Q: What does RS-DDH give for a neutral chlorine-on-sulfur antisite defect in K<sub>2</sub>SCl<sub>6</sub> (space group Fm-3m) (periodic cell with 36 atoms)?
A: The theoretical energy of the lowest unoccupied state relative to the highest occupied state is 1.665 eV, the total magnetization of the cell is 1 μB and the largest on-site spin moment is 0.333 μB.

Task: estimate the WC result for the neutral fluorine interstitial in tetragonal PdO (periodic cell with 32 atoms).
Answer: theoretical energy of the lowest unoccupied state relative to the highest occupied state 0.000 eV

Q: What does DD-r2SCANH give for a substitutional bismuth impurity at the barium site in Ba<sub>2</sub>LaTaO<sub>6</sub> (space group R-3) (1 of 6 replaced)?
A: The theoretical energy of the lowest unoccupied state relative to the highest occupied state is 2.517 eV, the total magnetization of the cell is 1 μB and the largest on-site spin moment is 0.452 μB.

Q: What does HSE06 give for a neutral S-on-Ge antisite in GeSH2 (space group Cm) (36-atom cell)?
A: The theoretical energy of the lowest unoccupied state relative to the highest occupied state is 1.233 eV, the total magnetization of the cell is 2 μB and the largest on-site spin moment is 0.508 μB.

Q: What does rev-vdW-DF2 give for Hf<sub>2</sub>S<sub>2</sub>SeTe (space group Pm)?
A: The theoretical energy of the lowest unoccupied state relative to the highest occupied state is 0.000 eV.

Q: What does DD-RSH-CAM give for a substitutional germanium impurity at the copper site in CuBS<sub>2</sub> (space group I-42d) (1 of 8 replaced)?
A: The theoretical energy of the lowest unoccupied state relative to the highest occupied state is 0.000 eV.

Q: What does HSE06+D3(BJ) give for a substitutional zirconium impurity at the bismuth site (site 1 of 3) in Sc<sub>2</sub>Bi<sub>3</sub>SbTe<sub>9</sub> (space group Cm) (x_Zr = 11.1%)?
A: The theoretical energy of the lowest unoccupied state relative to the highest occupied state is 0.848 eV, the total magnetization of the cell is 1 μB and the largest on-site spin moment is 0.554 μB.

Task: estimate the HSE06 result for a substitutional silicon impurity at the aluminum site (site 2 of 3) in In<sub>2</sub>Ga<sub>2</sub>Al<sub>3</sub>N<sub>7</sub> (space group R3m) (x_Si = 16.7%).
Answer: theoretical energy of the lowest unoccupied state relative to the highest occupied state 0.000 eV

Task: estimate the HSE06 result for a neutral cadmium monovacancy (site 4 of 4) in MgCd<sub>2</sub>ZnO<sub>4</sub> (space group Cm) (periodic cell with 32 atoms).
Answer: theoretical energy of the lowest unoccupied state relative to the highest occupied state 0.681 eV, total magnetization of the cell 2 μB and largest on-site spin moment 0.565 μB

Task: estimate the r2SCAN+rVV10 result for WMn<sub>2</sub>Si (space group P4/mmm).
Answer: theoretical energy of the lowest unoccupied state relative to the highest occupied state 0.000 eV

Q: What does PBEsol give for a substitutional sulfur impurity at the tellurium site in Cd<sub>2</sub>Hg<sub>2</sub>Se<sub>3</sub>Te (space group R3m) (1 of 4 replaced)?
A: The theoretical energy of the lowest unoccupied state relative to the highest occupied state is 0.000 eV.

Task: estimate the TPSS result for a neutral arsenic monovacancy (site 2 of 2) in Al<sub>3</sub>As<sub>2</sub>Sb (space group P6<sub>3</sub>mc) (periodic cell with 48 atoms).
Answer: theoretical energy of the lowest unoccupied state relative to the highest occupied state 0.000 eV

Task: estimate the PBEsol result for a substitutional gallium impurity at the silicon site (site 1 of 3) in Ge<sub>2</sub>Si<sub>3</sub> (space group Imma) (x_Ga = 16.7%).
Answer: theoretical energy of the lowest unoccupied state relative to the highest occupied state 0.000 eV

Task: estimate the LDA result for C substituting for P (site 2 of 2) in InGa2PAs2 (space group P3m1) (1 in 8).
Answer: theoretical energy of the lowest unoccupied state relative to the highest occupied state 0.000 eV

Task: estimate the HSE06 result for Ir substituting for W (site 2 of 2) in monoclinic WO3 (space group P21/c) (1 in 8).
Answer: theoretical energy of the lowest unoccupied state relative to the highest occupied state 0.673 eV

Task: estimate the PBEsol result for a neutral Te vacancy (next to 3 Pb and 3 Sr) in SrPb2Te3 (space group P-3m1) (24-atom cell).
Answer: theoretical energy of the lowest unoccupied state relative to the highest occupied state 0.499 eV

Task: estimate the HLE17 result for a substitutional nitrogen impurity at the phosphorus site (site 2 of 2) in GaAl<sub>5</sub>P<sub>3</sub>Sb<sub>3</sub> (space group Pmm2) (1 of 6 replaced).
Answer: theoretical energy of the lowest unoccupied state relative to the highest occupied state 0.000 eV

Q: What does SG4 give for a substitutional titanium impurity at the zirconium site in ZrSnSe<sub>4</sub> (space group Pmn2<sub>1</sub>) (1 of 4 replaced)?
A: The theoretical energy of the lowest unoccupied state relative to the highest occupied state is 0.000 eV.

Task: estimate the PBEsol result for a neutral tantalum monovacancy (site 1 of 2) in Ta<sub>3</sub>Nb<sub>5</sub>P<sub>8</sub> (space group P1) (periodic cell with 32 atoms).
Answer: theoretical energy of the lowest unoccupied state relative to the highest occupied state 0.000 eV

Task: estimate the HSE06 result for a substitutional oxygen impurity at the nitrogen site in In<sub>4</sub>NP<sub>3</sub> (space group Pmm2) (1 of 4 replaced).
Answer: theoretical energy of the lowest unoccupied state relative to the highest occupied state 0.000 eV

Task: estimate the r2SCAN50 result for IrS2O8 (space group C2/m).
Answer: theoretical energy of the lowest unoccupied state relative to the highest occupied state 5.080 eV and largest on-site spin moment 0.679 μB

Q: What does HSE06 give for the neutral hydrogen interstitial in Ge<sub>7</sub>S<sub>3</sub>Se<sub>4</sub> (space group Cm) (periodic cell with 42 atoms)?
A: The theoretical energy of the lowest unoccupied state relative to the highest occupied state is 0.000 eV.

Task: estimate the HSE06 result for a substitutional lead impurity at the silver site (5-fold site) in Ag<sub>2</sub>Cr<sub>2</sub>O<sub>7</sub> (space group P-1) (1 of 8 replaced).
Answer: theoretical energy of the lowest unoccupied state relative to the highest occupied state 1.740 eV, total magnetization of the cell 1 μB and largest on-site spin moment 0.976 μB

Q: What does PBEsol give for In2PSb (space group Ima2)?
A: The theoretical energy of the lowest unoccupied state relative to the highest occupied state is 0.000 eV.

Q: What does GW (G0W0 from r2SCAN) give for a substitutional phosphorus impurity at the oxygen site (site 2 of 2) in Sr<sub>5</sub>CaO<sub>6</sub> (space group C2/m) (1 of 24 replaced)?
A: The theoretical energy of the lowest unoccupied state relative to the highest occupied state is 2.002 eV.

Task: estimate the DD-r2SCANH result for a neutral indium-on-selenium antisite defect (3-fold site) in YInSe<sub>2</sub> (space group R3m) (periodic cell with 28 atoms).
Answer: theoretical energy of the lowest unoccupied state relative to the highest occupied state 0.000 eV

Q: What does HSE06 give for a neutral phosphorus monovacancy in SrInP (space group P3m1) (periodic cell with 27 atoms)?
A: The theoretical energy of the lowest unoccupied state relative to the highest occupied state is 0.000 eV.

Q: What does SCAN+rVV10 give for a substitutional phosphorus impurity at the arsenic site in SC16 GaAs (1 of 16 replaced)?
A: The theoretical energy of the lowest unoccupied state relative to the highest occupied state is 0.000 eV.

Task: estimate the HSE06+D3(BJ) result for a substitutional gold impurity at the antimony site (3-fold site) in Sb<sub>2</sub>AsS<sub>2</sub> (space group C2/m) (1 of 12 replaced).
Answer: theoretical energy of the lowest unoccupied state relative to the highest occupied state 0.322 eV

Q: What does LDA give for a substitutional silicon impurity at the gallium site (next to 1 As and 3 Sb) in InGa<sub>3</sub>As<sub>3</sub>Sb (space group P3m1) (1 of 12 replaced)?
A: The theoretical energy of the lowest unoccupied state relative to the highest occupied state is 0.000 eV.

Q: What does HSE06+D3(BJ) give for Sn substituting for Bi (site 1 of 4) in BiBr (space group P-1) (1 in 16)?
A: The theoretical energy of the lowest unoccupied state relative to the highest occupied state is 0.504 eV, the total magnetization of the cell is 1 μB and the largest on-site spin moment is 0.250 μB.

Q: What does r2SCAN+D3(BJ)-ATM give for a substitutional nitrogen impurity at the sulfur site in Rb<sub>2</sub>Cu<sub>2</sub>STe (space group Amm2) (1 of 6 replaced)?
A: The theoretical energy of the lowest unoccupied state relative to the highest occupied state is 0.608 eV.